First-principles data

1. MgHfIr2 (No. 225): optB88-vdW average DOS within approximately ±0.2 eV of the Fermi level 0.126 states/eV per atom
2. HfPd2Au(110) surface (No. 123), 9.7 Å film: DFT (r2SCAN) E_vac − E_F 4.54 eV
3. RhNiCu2 (No. 119): DFT (LDA) (remark: doubtful: it includes the strain energy of another functional's geometry) ΔE_f 0.11 eV per atom
4. Ba2Pt3 (No. 15), neutral platinum self-interstitial, 30-atom cell: BEEF-vdW average DOS within approximately ±0.4 eV of the Fermi level 0.351 states/eV per atom
5. KCdAs(100) surface (No. 129), 11.3 Å film: PET-OMat-S (machine-learned potential) surface energy γ 0.35 J m-2
6. Cu2GeTe3 (No. 8), tungsten-for-germanium substitution, 1 in 5: DFT (r2SCAN) cell parameter a 7.322 Å, lattice parameter b 12.63 Å, length of lattice vector c 4.281 Å, ⟨d_NN⟩ (dopant site, 4-fold coordination) 2.576 Å, ΔV_atom/V_atom -0.059 %
7. InGa4As4Sb(100) surface (No. 44), 4.1 Å film: hybrid DFT (HSE06) mean nearest-neighbour (NN) spacing 2.451 Å, film thickness (nucleus to nucleus) 3.580 Å, minimum nearest-neighbour distance 2.394 Å
8. CaTlBr3 (No. 11), ultrathin sheet, 2 layers: rVV10 IP 6.43 eV
9. Cu2Ge3O8(100) surface (No. 12), 4.8 Å film: DFT (r2SCAN) (remark: not the ground state) electron affinity (EA) 6.00 eV
10. Hf2PSe2 (No. 166), ultrathin sheet, 3 layers: r2SCAN+D3(BJ) (remark: doubtful) E_vac − E_F 5.19 eV
11. Mg7In2Ga2(100) surface (No. 12), 6.8 Å film: hybrid DFT (HSE06) average DOS within approximately ±0.2 eV of the Fermi level 0.364 states/eV per atom
12. SrPt2Si (No. 180): hybrid DFT (HSE06) average DOS within approximately ±0.4 eV of the Fermi level 0.301 states/eV per atom